{"formula": "NaNbSe2", "sg": "P63/mmc", "xc": "DFT-r2SCAN", "electronic permittivity by r2SCAN": 11.66}
{"formula": "Ir2BeGa", "sg": "Fm-3m", "xc": "DFT-PBE", "formation energy [eV/atom]": -0.46}
{"formula": "Mg3Ti4C3O4", "sg": "R-3m", "xc": "DFT-PBEsol", "formation energy [eV/atom]": -1.98}
{"formula": "TlBO3", "sg": "R-3c", "xc": "G0W0 with spin-orbit coupling", "calculated band gap [eV]": 2.51}
{"formula": "CsRbBr6", "sg": "P21", "xc": "DFT-HSE06", "calculated band gap [eV]": 2.89}
{"formula": "half-Heusler LuNiBi", "xc": "r²SCAN with spin-orbit coupling", "inversion energy by r2SCAN (negative if inverted) [eV]": 0.61}
{"formula": "Zr3AlC", "sg": "Cmcm", "xc": "r²SCAN, for the best-conducting or the mean polarisation", "remark": "above a zero of ε1 at 1.76 eV that is too damped to count", "energy of the lowest plasmon for the best-conducting or the mean polarisation [eV]": 17.04}
{"formula": "Ba2HfTiN4", "sg": "P4mm", "xc": "DFT-HSE06", "formation energy [eV/atom]": -1.38}
{"formula": "CaBeC", "sg": "P4/nmm", "xc": "DFT-r2SCAN", "density [g/cm³]": 2.34, "cohesive energy [eV/atom]": 4.61, "states at Fermi level [per eV per atom]": 0.264}
{"formula": "AcRu2As2", "sg": "I4/mmm", "xc": "r²SCAN+rVV10", "magnetic moment [μB/atom]": 0.00}
{"formula": "Ti2O3(CNO)2", "sg": "P-1", "xc": "rev-vdW-DF2", "magnetic moment [μB/atom]": 0.00}
{"formula": "MgRh2Al", "sg": "Fm-3m", "xc": "DFT-r2SCAN", "density [g/cm³]": 7.71, "energy above competing phases [meV/atom]": -12, "states at Fermi level [per eV per atom]": 0.27}